Computed values

formula & space group & system & theory & result \\
\hline
Br1 Ge2 P1 & - & two-dimensional structure, +1.2% biaxial strain in its plane & PET-OMAD-S (machine-learned potential) & energy relative to the unstrained cell 1.457 meV/atom; mean in-plane stress, positive in tension 0.903 N/m \\
ordered Cd0.25Zn0.75Se0.75Te0.25 & Cm & -1.2% uniaxial strain along [010] & MACE-MPA-0 (machine-learned potential) & energy relative to the unstrained cell 0.610 meV/atom; uniaxial stress, positive in tension -0.611 GPa \\